Simulation summary

Compound; Space group; Theory; Remark; Mixing energy relative to PtCd2 and PtGa2 in the Fm-3m structure [meV/atom]
GaCdPt; F-43m, No. 216; DFT (r2SCAN); doubtful: it includes the strain energy of another functional's geometry; 73.22